Compound	Symmetry	Functional	Result
NaMgGa(SO4)3	R3c	DFT (r2SCAN)	absolute value of the nuclear quadrupole coupling constant of magnesium 0.917 MHz; highest pure quadrupole resonance frequency of magnesium 0.275 MHz; Vzz(Ga) -0.067 ×10²¹ V/m²; EFG asymmetry parameter η at the Ga site 0.00; absolute value of the nuclear quadrupole coupling constant of gallium 0.277 MHz; highest pure quadrupole resonance frequency of gallium 0.139 MHz
trigonal SrV2F6	P-31m	r²SCAN+U	band gap pressure coefficient 25.6 meV/GPa; calculated band gap volume deformation potential -1.82 eV; calculated derivative of the smallest direct gap with respect to ln V -1.90 eV; normalized volume derivative of the magnetic moment, (V/M)(dM/dV) 0.08; bulk modulus B 71.2 GPa